Computed values

We ran HSE06 on KMn₂AuAs₂ (I4mm, #107) and found that its calculated band gap is 1.28 eV.
We ran r2SCAN+rVV10 on Na₅Ba₂O (P3̄m1, #164) and found that its calculated band gap is 0.00 eV.
When Ac2O2Te (I4/mmm) is calculated with G0W0 with spin-orbit coupling, the calculated band gap is 3.27 eV.
We ran HSE06 on Pb₃GeS₄ (R3m, #160) and found that its calculated band gap is 0.69 eV.
We ran PBEsol on Li₃PdH₄ (P6̄m2, #187) and found that its calculated band gap is 0.00 eV.
When Sc(SeH)S (Cmc2₁, #36) is calculated with HSE06+D3, the calculated band gap is 1.76 eV.
When Ni₂MnFeO₆ (R3, #146) is calculated with r2SCAN+U, the calculated band gap is 0.00 eV.
When Rb₃TaO₄ (Pnma, #62) is calculated with r2SCAN+rVV10, the calculated band gap is 4.19 eV.